DFT results

[HSE] GaCu2Ag in P4/mmm: formation energy from the elements = 0.0 eV atom⁻¹
[DFT-LDA] ZrPdSi in Pnma: formation energy from the elements = -1.1 eV atom⁻¹
[rev-vdW-DF2] GeHfS2Te2 in P-3m1: formation energy from the elements = -0.5 eV atom⁻¹
[r²SCAN] In3GaSn4 in Cmmm: formation energy from the elements = 0.1 eV atom⁻¹
[HSE] Ga6PAs5 in C2: formation energy from the elements = -0.5 eV atom⁻¹
[PET-OMat-S (machine-learned potential)] Ni3AgCu4In4 in P3m1: formation energy from the elements = 0.0 eV atom⁻¹
[LAK] In3GaAl2As5P in Cm: formation energy from the elements = -0.5 eV atom⁻¹
[HSE] Sr2Ca2Si3GeN4 in Pm: formation energy from the elements = -0.7 eV atom⁻¹